Computed values

Q: What does DFT-r2SCAN give for IrNiBaAs2 (I-4m2)?
A: The 11 component of the elastic stiffness tensor in Voigt notation is 137 GPa, the 12 component of the elastic stiffness tensor in Voigt notation is 38.0 GPa, the 13 component of the elastic stiffness tensor in Voigt notation is 63.3 GPa, the 33 component of the elastic stiffness tensor in Voigt notation is 105 GPa, the 44 component of the elastic stiffness tensor in Voigt notation is 38.6 GPa and the 66 component of the elastic stiffness tensor in Voigt notation is 36.5 GPa.

Q: What does DFT-r2SCAN give for Rh2Ge3 (C2/m)?
A: The 46 component of the elastic stiffness tensor in Voigt notation is -18.0 GPa.

Task: estimate the DFT-r2SCAN result for Ca2SnRuO6 (P21/c).
Answer: 46 component of the elastic stiffness tensor in Voigt notation 1.3 GPa

Q: What does r²SCAN+rVV10 give for C7H17EuO11 (P-1)?
A: The 11 component of the elastic stiffness tensor in Voigt notation is 62.6 GPa, the 12 component of the elastic stiffness tensor in Voigt notation is 29.6 GPa, the 13 component of the elastic stiffness tensor in Voigt notation is 22.8 GPa, the 22 component of the elastic stiffness tensor in Voigt notation is 61.7 GPa, the 23 component of the elastic stiffness tensor in Voigt notation is 21.0 GPa and the 33 component of the elastic stiffness tensor in Voigt notation is 32.7 GPa.

Task: estimate the DFT-r2SCAN result for tetragonal CuMnAs.
Answer: 11 component of the elastic stiffness tensor in Voigt notation 141 GPa, 12 component of the elastic stiffness tensor in Voigt notation 25.6 GPa, 13 component of the elastic stiffness tensor in Voigt notation 71.2 GPa, 33 component of the elastic stiffness tensor in Voigt notation 183 GPa, 44 component of the elastic stiffness tensor in Voigt notation 34.7 GPa and 66 component of the elastic stiffness tensor in Voigt notation 20.9 GPa

Task: estimate the DFT-r2SCAN result for VNb4Ti (P-1).
Answer: 24 component of the elastic stiffness tensor in Voigt notation -11.4 GPa, 25 component of the elastic stiffness tensor in Voigt notation -7.9 GPa, 26 component of the elastic stiffness tensor in Voigt notation -3.8 GPa, 34 component of the elastic stiffness tensor in Voigt notation 10.7 GPa, 35 component of the elastic stiffness tensor in Voigt notation 3.6 GPa and 36 component of the elastic stiffness tensor in Voigt notation -1.7 GPa

Q: What does DFT-r2SCAN give for Al2CaGe2O8 (P-3)?
A: The 11 component of the elastic stiffness tensor in Voigt notation is 181 GPa, the 12 component of the elastic stiffness tensor in Voigt notation is 85.9 GPa, the 13 component of the elastic stiffness tensor in Voigt notation is 55.5 GPa, the 33 component of the elastic stiffness tensor in Voigt notation is 157 GPa, the 44 component of the elastic stiffness tensor in Voigt notation is 32.5 GPa and the 14 component of the elastic stiffness tensor in Voigt notation is 1.2 GPa.

Q: What does DFT-r2SCAN give for Zn4Au2Cu3 (C2/m)?
A: The 11 component of the elastic stiffness tensor in Voigt notation is 189 GPa, the 12 component of the elastic stiffness tensor in Voigt notation is 130 GPa, the 13 component of the elastic stiffness tensor in Voigt notation is 101 GPa, the 22 component of the elastic stiffness tensor in Voigt notation is 155 GPa, the 23 component of the elastic stiffness tensor in Voigt notation is 128 GPa and the 33 component of the elastic stiffness tensor in Voigt notation is 172 GPa.

Q: What does r²SCAN+rVV10 give for Bi2TeS2 (R-3m)?
A: The 11 component of the elastic stiffness tensor in Voigt notation is 82.5 GPa, the 12 component of the elastic stiffness tensor in Voigt notation is 29.4 GPa, the 13 component of the elastic stiffness tensor in Voigt notation is 20.3 GPa, the 33 component of the elastic stiffness tensor in Voigt notation is 34.7 GPa, the 44 component of the elastic stiffness tensor in Voigt notation is 18.9 GPa and the 14 component of the elastic stiffness tensor in Voigt notation is -9.8 GPa.

Task: estimate the r²SCAN+rVV10 result for SnCaSe2F (P4/nmm).
Answer: 11 component of the elastic stiffness tensor in Voigt notation 123 GPa, 12 component of the elastic stiffness tensor in Voigt notation 37.4 GPa, 13 component of the elastic stiffness tensor in Voigt notation 25.7 GPa, 33 component of the elastic stiffness tensor in Voigt notation 57.2 GPa, 44 component of the elastic stiffness tensor in Voigt notation 14.3 GPa and 66 component of the elastic stiffness tensor in Voigt notation 40.0 GPa

Task: estimate the DFT-r2SCAN result for Hf4GaGe (I422).
Answer: 11 component of the elastic stiffness tensor in Voigt notation 236 GPa, 12 component of the elastic stiffness tensor in Voigt notation 83.6 GPa, 13 component of the elastic stiffness tensor in Voigt notation 76.6 GPa, 33 component of the elastic stiffness tensor in Voigt notation 261 GPa, 44 component of the elastic stiffness tensor in Voigt notation 109 GPa and 66 component of the elastic stiffness tensor in Voigt notation 78.5 GPa

Task: estimate the DFT-r2SCAN result for Pt6Pd5Ta (Immm).
Answer: 44 component of the elastic stiffness tensor in Voigt notation 99.0 GPa, 55 component of the elastic stiffness tensor in Voigt notation 113 GPa and 66 component of the elastic stiffness tensor in Voigt notation 93.5 GPa

Task: estimate the DFT-r2SCAN result for Zn2Ba2P2O (C2/m).
Answer: 44 component of the elastic stiffness tensor in Voigt notation 34.3 GPa, 55 component of the elastic stiffness tensor in Voigt notation 38.2 GPa, 66 component of the elastic stiffness tensor in Voigt notation 33.0 GPa, 15 component of the elastic stiffness tensor in Voigt notation 0.8 GPa, 25 component of the elastic stiffness tensor in Voigt notation 10.4 GPa and 35 component of the elastic stiffness tensor in Voigt notation -1.2 GPa

Q: What does r²SCAN+U give for PbCo(SeO3)2 (Pna21)?
A: The 44 component of the elastic stiffness tensor in Voigt notation is 37.7 GPa, the 55 component of the elastic stiffness tensor in Voigt notation is 33.1 GPa and the 66 component of the elastic stiffness tensor in Voigt notation is 29.0 GPa.

Q: What does DFT-r2SCAN give for In3Hf2Sc (P4/mmm)?
A: The 11 component of the elastic stiffness tensor in Voigt notation is 166 GPa, the 12 component of the elastic stiffness tensor in Voigt notation is 52.7 GPa, the 13 component of the elastic stiffness tensor in Voigt notation is 65.1 GPa, the 33 component of the elastic stiffness tensor in Voigt notation is 148 GPa, the 44 component of the elastic stiffness tensor in Voigt notation is 75.0 GPa and the 66 component of the elastic stiffness tensor in Voigt notation is 40.8 GPa.

Q: What does DFT-r2SCAN give for RhPtO4 (P2/m)?
A: The 44 component of the elastic stiffness tensor in Voigt notation is 112 GPa, the 55 component of the elastic stiffness tensor in Voigt notation is 205 GPa, the 66 component of the elastic stiffness tensor in Voigt notation is 85.8 GPa, the 15 component of the elastic stiffness tensor in Voigt notation is 9.5 GPa, the 25 component of the elastic stiffness tensor in Voigt notation is -0.6 GPa and the 35 component of the elastic stiffness tensor in Voigt notation is 17.4 GPa.